We ran PBEsol on Sr2UMgO6 (Fm-3m) and found that its formation energy per atom is -3.05 eV/atom.